Task: estimate the optPBE-vdW result for a free-standing 2D crystal of ordered Hf0.5Ti0.5Se1.25Te0.75 (Pm, #6) (2 layers thick).
Answer: DOS near EF (about ±0.2 eV) 0.315 states/eV per atom

Task: estimate the DFT-PBEsol result for CaC6 (R-3m).
Answer: DOS near EF (about ±0.2 eV) 0.205 states/eV per atom

Q: What does hybrid DFT (HSE06) give for Pd2Pt4V (C2/m, #12)?
A: The DOS near EF (about ±0.2 eV) is 0.677 states/eV per atom.

Task: estimate the r2SCAN+rVV10 result for Ag3Ti4 (I4/mmm, #139).
Answer: DOS near EF (about ±0.2 eV) 0.556 states/eV per atom

Q: What does r2SCAN+SOC give for the (110) face of In5AgMg4 (P4/mmm, #123) (d_slab = 9.1 Å) (remark: doubtful)?
A: The DOS near EF (about ±0.2 eV) is 0.477 states/eV per atom.

Q: What does DFT-PBEsol give for the (110) surface of EuHg (Pm-3m) (8.1 Å film) (remark: doubtful)?
A: The DOS near EF (about ±0.2 eV) is 1.510 states/eV per atom.

Q: What does DFT (r2SCAN) give for the (100) face of Ru2CaC2 (I4/mmm, #139) (d_slab = 7.5 Å)?
A: The DOS near EF (about ±0.2 eV) is 0.306 states/eV per atom.

Q: What does DFT (r2SCAN) give for beta-MoGe2 (I4/mmm)?
A: The DOS near EF (about ±0.2 eV) is 0.156 states/eV per atom and the avg. Fermi velocity vF is 4.218 10⁵ m/s.

Task: estimate the hybrid DFT (HSE06) result for the (100) face of Ru3W (I4/mmm, #139) (d_slab = 3.8 Å).
Answer: DOS near EF (about ±0.2 eV) 0.807 states/eV per atom

Task: estimate the DFT (LDA) result for the (100) face of In3Ti (I4/mmm, #139) (d_slab = 8.3 Å).
Answer: DOS near EF (about ±0.2 eV) 1.079 states/eV per atom

Q: What does DFT (r2SCAN) give for AlW2 (P-3m1, #164)?
A: The DOS near EF (about ±0.2 eV) is 0.469 states/eV per atom and the avg. Fermi velocity vF is 6.205 10⁵ m/s.

Q: What does hybrid DFT (HSE06) give for the (11-20) surface of RuIrNi2Al4 (R-3m) (4.1 Å film)?
A: The DOS near EF (about ±0.2 eV) is 0.502 states/eV per atom.

Task: estimate the DFT (r2SCAN) result for the (100) face of AlPtCa (Pnma, #62) (d_slab = 7.1 Å).
Answer: DOS near EF (about ±0.2 eV) 0.678 states/eV per atom

Q: What does BEEF-vdW give for Fe3Mn (I4/mmm, #139) (remark: doubtful)?
A: The DOS near EF (about ±0.2 eV) is 0.838 states/eV per atom, the avg. Fermi velocity vF is 2.992 10⁵ m/s, the near-EF spin polarization is -29.94 % and the largest on-site spin moment is 2.055 Bohr magnetons.

Task: estimate the HSE03 result for the (100) surface of HfCo4Ge6 (I-42m) (9.2 Å film).
Answer: DOS near EF (about ±0.2 eV) 0.328 states/eV per atom

Q: What does DFT-PBEsol give for Ga2IrCr (Fm-3m, #225)?
A: The DOS near EF (about ±0.2 eV) is 0.448 states/eV per atom, the avg. Fermi velocity vF is 3.493 10⁵ m/s, the near-EF spin polarization is -11.35 %, the G_Hill is 57.34 GPa, the Young's modulus E in the Hill approximation is 155.2 GPa and the elastic constant C11 is 228.3 GPa.

Task: estimate the hybrid DFT (HSE06) result for the (110) surface of WCrFeAl (F-43m) (4.1 Å film).
Answer: DOS near EF (about ±0.2 eV) 0.521 states/eV per atom, near-EF spin polarization 53.17 % and largest on-site spin moment 3.238 Bohr magnetons

Task: estimate the DFT-PBEsol result for the (010) face of CoBaO3 (Cmcm, #63) (d_slab = 9.6 Å).
Answer: DOS near EF (about ±0.2 eV) 0.463 states/eV per atom and near-EF spin polarization 47.27 %

Q: What does hybrid DFT (HSE06) give for Ni2Fe3 (Pmna, #53) (remark: doubtful: the cells may be in different spin or electronic states, so their differences needn't come from the stated change)?
A: The DOS near EF (about ±0.2 eV) is 0.373 states/eV per atom, the near-EF spin polarization is -45.33 % and the largest on-site spin moment is 3.116 Bohr magnetons.
Experiment gives Fe0.6Ni0.4 (alloy, Fm-3m) an ordered moment of 2.44 μB (polycrystal, for Fe, 298 K, disordered, neutron scattering).

Task: estimate the HISS result for a (001)-oriented film of ordered ScTa0.5Nb0.5Ge (thickness t ≈ 15 Å).
Answer: DOS near EF (about ±0.2 eV) 0.701 states/eV per atom

Q: What does DFT-PBEsol give for the (010) surface of MgTiAu4 (Cmmm) (4.3 Å film)?
A: The DOS near EF (about ±0.2 eV) is 1.060 states/eV per atom.

Task: estimate the r2SCAN+rVV10 result for the (10-10) surface of Mn6Ge2P (P-62m) (10.9 Å film).
Answer: DOS near EF (about ±0.2 eV) 0.380 states/eV per atom, near-EF spin polarization -22.92 % and largest on-site spin moment 3.750 Bohr magnetons

Task: estimate the WC result for the (100) face of ZnNiPt2 (I4/mmm, #139) (d_slab = 5.8 Å).
Answer: DOS near EF (about ±0.2 eV) 1.041 states/eV per atom, near-EF spin polarization -35.54 % and largest on-site spin moment 0.614 Bohr magnetons

Task: estimate the DFT (r2SCAN) result for the (11-20) surface of Ba2PtGa (R3m) (4.5 Å film).
Answer: DOS near EF (about ±0.2 eV) 0.655 states/eV per atom